Calculated properties

Task: estimate the ωB97M-V//PBE0-D3(BJ) result for gaseous W(NH2)5.
Answer: spin multiplicity of the ground state 2

Q: What does PBEsol on r2SCAN+rVV10 geometries give for W-doped rutile TiO2 (2 W on Ti sites and 1 Ti vacancy per 8 formula units) (most favorable arrangement found, cell and ions relaxed, space group C2/m, axes referred to ideal rutile, a ≤ b) (remark: not checked against measurements; its symmetry isn't settled)?
A: The site-averaged aa component of the Ti Born effective charge tensor is 5.79 e, the mean Ti BEC along b is 5.79 e, the site-averaged BEC of Ti along c is 6.83 e, the site-averaged aa component of the W Born effective charge tensor is 8.50 e, the mean W BEC along b is 8.50 e and the site-averaged BEC of W along c is 7.12 e.

Task: estimate the PBEsol on HSE06 geometries result for the vacancy-N pair (V_Mg–N_O) in periclase (magnesium oxide) (charge -2, spin 1/2, about C4v symmetry, nucleus: O with 6 Mg at 2.09 to 2.18 Å, 2.96 Å from the atom with the most spin, mean of 4 alike).
Answer: isotropic ¹⁷O HFCC -3.97 MHz, ¹⁷O dipolar hyperfine coupling T (A∥ = a_iso + 2T) -3.42 MHz, CQ(¹⁷O) -0.08 MHz and spin density integrated over the atom's Voronoi cell 0.019 electrons

Task: estimate the LAK ΔSCF on r2SCAN geometries result for a Ga atom (neighbours O at 1.81, 1.84, 1.85 and 1.93 Å; nearest metal Ga at 3.15 Å; 3.72 Å from the defect) at interstitial H (charge +1; as a hydroxyl; nearest metals Ga at 2.3 Å, Zn at 2.4 Å, Ga at 2.8 Å, In at 3.1 Å and Zn at 3.2 Å) in amorphous In-Ga-Zn oxide (In:Ga:Zn = 4:2:3) (remark: not checked against measurements; a learned potential made the glass; without the cell's charged background, about 0.2 eV higher per unit of positive charge).
Answer: ΔEB(Ga 2p) with respect to the pristine-film Ga average 0.37 eV

Q: What does HSE06 (partly with r2SCAN force constants) + T-matrix and Boltzmann transport give for Pb on C's site in 3C-SiC [F-43m] (neutral) (remark: the same calculation in r2SCAN missed its lab check; rough, as it's largely extrapolated to long waves)?
A: The lattice part of the thermal conductivity at 300 K with 1 × 10²¹ defects per cm³ is 38.0 W/(m·K).

Q: What does ωB97M-V//ωB97X-D3(BJ) give for the gas-phase dissociation B(SiCl3)Cl2⁻ → BCl2 + SiCl3⁻ (remark: not checked against measurements)?
A: The D(0 K) is 2.34 eV.

Q: What does r2SCAN+rVV10 give for the band of the bend of GeH bonded to Ge and two Si (2 modes per cell) at the reacting site after the step GeH4(g) → GeH3* + H* (at the two atoms of one dimer (bare Ge and bare Ge)) on Si(001)-2×1 with all other surface sites capped by H (slab model with a cell area of 2.4 nm²) (remark: not checked against measurements; this method's intensities are noisy on Si and Ge, and weak ones by twofold or more; the product may have lower forms)?
A: The IR band intensity per simulation cell (electric field along the surface normal) is 0.4 km/mol.

Q: What does HSE06 give for a vacancy of Se in free-standing monolayer WSSe (Janus 2H) (remark: such sites, shapes and spins missed their lab check)?
A: The total spin magnetisation (q = 0) is 0.0 μ_B and the total spin magnetisation (q = -1) is 1 μ_B.

Q: What does PBEsol ΔSCF on r2SCAN+rVV10 geometries give for a C atom (bonded to O and Mo, and to 2 Ru of the surface) of intact adsorbed Mo(CO)6 on bare RuAl(110) surface (areal coverage of 1.00 per square nanometer) (remark: its lab check passed, but had no case like this; at best metastable, as a reacted form is lower)?
A: The Fermi-referenced C 1s XPS binding energy calibrated to a single measured peak is 285.62 eV.

Q: What does r2SCAN with HSE06 band edges give for substitutional Cr on the Al site in GaAl7N8 [#8] (ordered-alloy cell, site 4b, N coordination number 4, mean interatomic distance to these N atoms 1.89 Å) (remark: less sure for a partly filled d or f shell; a charge may not be stable; an unsure finite-size correction; the host's gap may be too narrow; this method missed its lab check)?
A: The trap level Et − Ev (+3/+2) is 0.13 eV and the trap depth Ec − Et (+3/+2) is 5.10 eV.

Task: estimate the HISS result for O_i in a-In-Ga-O (In:Ga = 1:1) (at a site where it rests at charge 0 as a peroxide ion, with O bonded to In at 2.17 Å, In at 2.19 Å, and O bonded to Ga at 1.96 Å, Ga at 2.20 Å, In at 2.29 Å, Fermi level at the conduction band minimum, against ½O2) (remark: a learned potential made the glass; not checked against measurements, and a related check on crystals missed; a single hole may be bound too weakly; one site in one model).
Answer: E_form, charge state -1 0.22 eV

Task: estimate the DD-RSH-CAM result for interstitial C in cubic BAs [F-43m] (remark: a lower state may be missing; a charge may not be stable; this method missed its lab check on levels).
Answer: ZPL position for hole capture by a center of charge -1 1.01 eV, Franck–Condon shift for hole capture at charge -1 0.23 eV, avg. phonon energy (h⁺ capture at q = -1) 43 meV, lower bound on the electron–phonon coupling strength (Huang–Rhys S) for hole capture at defect charge -1 5.4, classical nonradiative hole-trapping barrier (defect charge -1 before capture) 0.65 eV and peak photon energy emitted if hole capture by the -1 charge state is radiative 0.78 eV

Q: What does CCSD(T)//ωB97X-D3(BJ) give for the gas-phase electron-impact dissociative ionization PbO + e⁻ → Pb⁺ + O + 2e⁻ (remark: not checked against measurements; some of this molecule's thresholds have a large triples correction)?
A: The 0 K thermochemical limit for the reaction is 11.18 eV.

Task: estimate the HSE06-D3(BJ)//r2SCAN+rVV10 result for the reaction [C6H5O3P]H* + MoCl5 → [C6H5O3P]MoCl4* + HCl at a full inhibitor layer of phenylphosphonic acid (bound by PhPO3H2 + OH* → PC6H6O3* + H2O; 3.4 per nm²) on a-SiO2 with a surface OH coverage of 4.1 per nm² (1.45 nm² periodic slab model) (remark: not checked against measurements; from a constrained structure, not a true saddle; one patch of a glass that a learned potential made; the products lie above the transition state; the slab has a lower form).
Answer: ETS − E(separated reactants) 0.08 eV

Q: What does LAK + Landauer transport give for the sigma 9 asymmetric [1-10] tilt boundary between the (11 11 -1) and (-1-11) faces of two fcc Ir grains (remark: the same calculation in r2SCAN missed its lab check)?
A: The RA is 0.627 fΩ m², the average probability that an electron coming from the (11 11 -1) grain is reflected is 56.0 %, the average probability that an electron coming from the (-1-11) grain is reflected is 53.1 % and the areal Landauer conductance is 0.8698 ×10¹⁵ S/m².

Task: estimate the LAK on r2SCAN geometries result for an In atom (neighbours O at 2.05, 2.07, 2.10, 2.28 and 2.48 Å; nearest metal Zn at 3.26 Å; 3.89 Å from the defect) at an O vacancy (charge +1; the missing O was bonded to 1 Ga and 3 Zn; nearest metals Zn at 1.8 Å, Zn at 1.9 Å, Zn at 2.6 Å, Ga at 3.0 Å and In at 3.4 Å) in am-InGaZnO4 (remark: not checked against measurements; a learned potential made the glass; the isotropic part lacks core polarization; this form is never the stable one in HSE06).
Answer: isotropic hyperfine parameter a for In-115 27.4 MHz, ¹¹⁵In hyperfine interaction along the principal axis of weakest coupling 25.8 MHz, middle eigenvalue of the In-115 hyperfine matrix (ordered by magnitude) 27.2 MHz and ¹¹⁵In HFCC (largest-magnitude principal component) 29.2 MHz

Task: estimate the r2SCAN+rVV10 result for an O atom (bonded to Os; one of 4 alike) of gaseous osmium tetroxide (OsO4) (isolated molecule).
Answer: d(O–Os) 1.70 angstrom

Q: What does optB88-vdW//rev-vdW-DF2 give for hydrogen abstraction from H2O* by hfac* yielding OH* and Hhfac* on the (111) face of copper (Hhfac: hexafluoroacetylacetone (enol), hfac: hexafluoroacetylacetonate) (remark: not checked against measurements)?
A: The reaction energy with each species adsorbed separately is 0.12 eV.

Task: estimate the ωB97M(2)//PBE0-D3(BJ) result for the gas-phase reaction PH2(NiPr2) → PH + HNiPr2 (remark: not checked against measurements).
Answer: 298 K reaction enthalpy 200.3 kJ/mol

Q: What does PBEsol ΔSCF on r2SCAN+rVV10 geometries give for an N atom (bonded to 2 C and Ta; N-C 1.44 to 1.45 Å, N-Ta 2.03 Å; one of 4 alike) of gaseous pentakis(dimethylamido)tantalum (Ta(NMe2)5) (isolated, in vacuum) (remark: its lab check passed, but lacked some of these elements)?
A: The N 1s BE (vs. E_vac, one-point calibration to experiment) is 402.92 eV and the N 1s binding energy shift relative to N bonded to 3 H in gas-phase NH3 is -2.60 eV.

Q: What does LDA give for wurtzite AlN with 25% Mg and 12.5% Ta on the cation sublattice ((0001) film, +2% biaxial strain, Al30Mg12Ta6N48 SQS cell, homogeneous polarization switching via the h-BN-like structure) (remark: the same calculation in r2SCAN+rVV10 missed its lab check; real films switch at far lower fields)?
A: The homogeneous-switching coercive field from the path's steepest slope, forward is 8.1 MV/cm and the theoretical intrinsic coercivity from the steepest slope of the polarization-reversal path, backward is 7.2 MV/cm.

Task: estimate the harmonic transition-state theory on RPBE//rev-vdW-DF2 result for the elementary step SiHI* → SiI* + H* at the Co/Si-terminated (100) surface of CoSi.
Answer: log10 of the reverse rate coefficient in s⁻¹ per surface site at 300 °C, for unit coverages of the reacting species 12.6

Q: What does a collision-limit estimate on ωB97M-V//PBE0-D3(BJ) give for the gas-phase reaction Y(SiH3)Cl2 → YCl2 + SiH3 (remark: not checked against measurements)?
A: The log10 k∞ (s⁻¹), upper bound, 200 °C is -10.0, the log10 k∞ (s⁻¹), upper bound, 300 °C is -5.3 and the log10 k∞ (s⁻¹), upper bound, 400 °C is -2.0.

Q: What does r2SCAN+rVV10 give for a surface Ru atom (bonded to O and 9 Ru, and to 2 C and Ru of the adsorbate; 1.0 Å below the adsorbate-free surface's top heavy atom; one of 3 alike) beside intact adsorbed tricarbonyl(2,3-dimethylbutadiene)ruthenium on Ru(0001), with a quarter layer of O in hcp hollows (2×2) (coverage 0.99 per nm²) (remark: at best metastable, as a reacted form is lower)?
A: The d(Ru–O) is 2.04 angstrom, the shortest Ru–Ru bond is 2.69 angstrom, the max. Ru-Ru bond distance is 2.81 angstrom, the min. Ru-C bond length (C in adsorbate) is 2.22 angstrom, the d_max(Ru–C_ads) is 2.27 angstrom and the surface–adsorbate Ru–Ru bond distance is 2.72 angstrom.